| crystal | space group | theory | remark | energy of formation [eV per atom] |
|---|---|---|---|---|
| Co2NCl | P-4m2 | DFT-PBEsol | doubtful | -0.01 |